{"formula": "Hg2Mg3S4Se", "sg": "R3m", "case": "+3% shear strain between [11-20] and [0001]", "xc": "PBEsol", "hole mass (harmonic mean over directions) [m_e]": 0.248, "energy relative to the unstrained cell [meV/atom]": 0.993, "shear stress [GPa]": 0.436}
{"formula": "WO3", "sg": "P-421m", "case": "+1.5% shear strain between [110] and [001]", "xc": "PBEsol", "remark": "doubtful", "hole mass (harmonic mean over directions) [m_e]": 1.669}
{"formula": "C5Cl3MnO5Sn", "sg": "P21/c, No. 14", "case": "ε_biax = +2% in the (001) plane", "xc": "r²SCAN+rVV10", "remark": "doubtful", "hole mass (harmonic mean over directions) [m_e]": 8.369}
{"formula": "Sr2Ca2Sb2Se", "sg": "I4/mmm", "xc": "TASK", "hole mass (harmonic mean over directions) [m_e]": 0.485}
{"formula": "silicon tetrabromide", "sg": "C2/c, No. 15", "case": "under 8 GPa", "xc": "EV93", "remark": "doubtful", "hole mass (harmonic mean over directions) [m_e]": 1.353}
{"formula": "corundum-type Ta2Mg4O9", "case": "ε_biax = +3% in the (11-20) plane", "xc": "MS2", "hole mass (harmonic mean over directions) [m_e]": 1.191}
{"formula": "FeLa2LiO6", "sg": "R-3, No. 148", "case": "ε_biax = -2% in the (11-20) plane", "xc": "PBEsol", "remark": "not the ground state; doubtful", "hole mass (harmonic mean over directions) [m_e]": 1.101}
{"formula": "N-niobium pentoxide", "sg": "C2/m, No. 12", "case": "ε_biax = +3% in the (100) plane", "xc": "PBEsol", "hole mass (harmonic mean over directions) [m_e]": 8.786, "energy relative to the unstrained cell [meV/atom]": 19.64, "mean in-plane stress, positive in tension [GPa]": 7.413}
{"formula": "In2Ag2STe3", "sg": "C2, No. 5", "xc": "TASK", "hole mass (harmonic mean over directions) [m_e]": 0.290}
{"formula": "GeIF3", "sg": "Cmc21, No. 36", "case": "under 3 GPa", "xc": "r²SCAN+rVV10", "hole mass (harmonic mean over directions) [m_e]": 1.265}
{"formula": "AlFeLa2O6", "sg": "C2/m, No. 12", "xc": "r²SCAN", "remark": "doubtful", "hole mass (harmonic mean over directions) [m_e]": 1.704}
{"formula": "CaN6", "sg": "P21/m, No. 11", "xc": "PBEsol+D3", "remark": "doubtful", "hole mass (harmonic mean over directions) [m_e]": 7.369}
{"formula": "KIrS2", "sg": "P-3m1", "xc": "r²SCAN", "hole mass (harmonic mean over directions) [m_e]": 0.955, "shear modulus (Hill average) [GPa]": 43.71, "Young's modulus (Hill average) [GPa]": 110.6, "elastic constant C11 [GPa]": 167.8, "elastic constant C12 [GPa]": 57.90}
{"formula": "HfCaN2", "sg": "Pmmn, No. 59", "xc": "GLLB-SC", "hole mass (harmonic mean over directions) [m_e]": 0.815}
{"formula": "MgCa4SrSe6", "sg": "C2/m, No. 12", "xc": "MS2", "hole mass (harmonic mean over directions) [m_e]": 0.447, "median energy of the optical transitions [eV]": 6.216}
{"formula": "AlGaY4N6", "sg": "C2/m, No. 12", "xc": "r²SCAN", "hole mass (harmonic mean over directions) [m_e]": 0.538}
{"formula": "ordered AlP0.2Sb0.8", "sg": "I-4, No. 82", "case": "under 1.5 GPa", "xc": "r²SCAN", "hole mass (harmonic mean over directions) [m_e]": 0.269}
{"formula": "Bi3InSTe5", "sg": "Cm, No. 8", "xc": "rVV10", "hole mass (harmonic mean over directions) [m_e]": 0.433, "shear modulus (Hill average) [GPa]": 14.39, "Young's modulus (Hill average) [GPa]": 36.40, "Poisson's ratio (Hill average)": 0.264}
{"formula": "KNaSe", "sg": "Cmme, No. 67", "xc": "PBEsol", "hole mass (harmonic mean over directions) [m_e]": 0.657}
{"formula": "silver selenide", "sg": "Pn-3m, No. 224", "xc": "PBEsol", "hole mass (harmonic mean over directions) [m_e]": 0.707, "elastic constant C11 [GPa]": 43.97, "elastic constant C12 [GPa]": 44.55, "elastic constant C44 [GPa]": -1.89, "experiment": "Ag2Se (P212121): hole mass 0.54 m_e"}
{"formula": "C4H8Cl2N8Zn", "sg": "P21/c, No. 14", "xc": "PBEsol+D3", "hole mass (harmonic mean over directions) [m_e]": 6.599}
{"formula": "CdMgCa4P2As2", "sg": "Cm, No. 8", "case": "ε_biax = -0.5% in the (001) plane", "xc": "PBEsol", "hole mass (harmonic mean over directions) [m_e]": 0.484, "energy relative to the unstrained cell [meV/atom]": 0.448, "mean in-plane stress, positive in tension [GPa]": -0.535}
{"formula": "zinc tungstate", "sg": "P2/c, No. 13", "case": "ε_biax = -1% in the (010) plane", "xc": "PBEsol", "remark": "doubtful", "hole mass (harmonic mean over directions) [m_e]": 1.026}
{"formula": "silver bifluoride", "sg": "P63/mmc, No. 194", "xc": "WC", "remark": "doubtful", "hole mass (harmonic mean over directions) [m_e]": 5.252}
{"formula": "PO2", "sg": "Im-3, No. 204", "xc": "rev-vdW-DF2", "hole mass (harmonic mean over directions) [m_e]": 3.034, "median energy of the optical transitions [eV]": 7.266}
{"formula": "paraelectric barium aluminate", "case": "+2.4% uniaxial strain parallel to [0001]", "xc": "AK13", "remark": "doubtful", "hole mass (harmonic mean over directions) [m_e]": 2.441}
{"formula": "ordered SnS1.5Se0.5", "sg": "P3m1, No. 156", "case": "ε_biax = +2% in the (0001) plane", "xc": "r²SCAN+rVV10", "hole mass (harmonic mean over directions) [m_e]": 1.014}
{"formula": "CH3Br", "sg": "P21/c, No. 14", "xc": "TASK", "remark": "doubtful", "hole mass (harmonic mean over directions) [m_e]": 3.538}
{"formula": "Li2RbBrCl2", "sg": "Immm, No. 71", "case": "-1.6% uniaxial strain parallel to [010]", "xc": "LDA", "remark": "doubtful", "hole mass (harmonic mean over directions) [m_e]": 0.995}
{"formula": "PtSrH4", "sg": "Immm, No. 71", "xc": "LDA", "hole mass (harmonic mean over directions) [m_e]": 0.397, "shear modulus (Hill average) [GPa]": 23.03, "Young's modulus (Hill average) [GPa]": 59.95, "Poisson's ratio (Hill average)": 0.302, "longitudinal speed of sound in a polycrystal [km/s]": 3.408}
{"formula": "elpasolite YbNaCs2Cl6", "case": "ε_biax = +1.2% in the (001) plane", "xc": "r²SCAN", "remark": "doubtful", "hole mass (harmonic mean over directions) [m_e]": 1.825}
{"formula": "beta-cristobalite silica", "sg": "I-42d, No. 122", "xc": "LDA", "remark": "doubtful", "hole mass (harmonic mean over directions) [m_e]": 5.234}